Calculated properties

[derived from HSE06, and from the study of a defect (r2SCAN, against HSE06's band edges, with one trapped carrier's self-interaction removed)] Ag1 Be1 Ge1 Na1 O4 (Pc), Li_{Be}: energy separation between the dopant's acceptor level and the closer band edge = 1.41 eV